First-principles data

With r2SCAN, we obtain for interstitial H near the interface of amorphous Al2O3 on ZnO(11-20) (2.3 Å into the ZnO from interface 1, bonded to 1 O at charge +1, bonded to 2 Zn at charge -1) (remark: one site in one model; a metastable level in HSE06; the same calculation in HSE06 missed its lab check) an E(0/-1) − EV, with EV of ZnO of 0.70 eV.